WNb2Ba4O12 (space group R3m) by r2SCAN => mean Bader charge (Ba) 1.62 e, mean Bader charge (Nb) 2.79 e, mean Bader charge (W) 3.06 e, mean Bader charge (O) -1.26 e
PdVZr2 (space group P4/mmm) by r2SCAN => mean Bader charge (Zr) 1.00 e, mean Bader charge (V) -0.46 e, mean Bader charge (Pd) -1.53 e
AlAg3Mg2 (space group Cmcm) by r2SCAN => mean Bader charge (Mg) 1.52 e, mean Bader charge (Ag) -0.96 e, mean Bader charge (Al) -0.14 e
C10H3Br2Cl2IN2 (space group P1) by r²SCAN+rVV10 => mean Bader charge (C) 0.25 e, mean Bader charge (H) 0.10 e, mean Bader charge (N) -1.28 e, mean Bader charge (I) 0.23 e, mean Bader charge (Br) -0.03 e, mean Bader charge (Cl) -0.22 e
potassium magnesium hydride (space group Pm-3m) by r2SCAN => mean Bader charge (K) 0.78 e, mean Bader charge (Mg) 1.66 e, mean Bader charge (H) -0.81 e
Pd3Na4O8 (space group R-3m) by r2SCAN => mean Bader charge (Na) 0.87 e, mean Bader charge (Pd) 1.46 e, mean Bader charge (O) -0.98 e
Al2Rh4La3 (space group C2/m) by r2SCAN => mean Bader charge (La) 1.38 e, mean Bader charge (Rh) -1.73 e, mean Bader charge (Al) 1.41 e
BiAgF4 (space group I41md) by r2SCAN => mean Bader charge (Ag) 0.81 e, mean Bader charge (Bi) 2.25 e, mean Bader charge (F) -0.76 e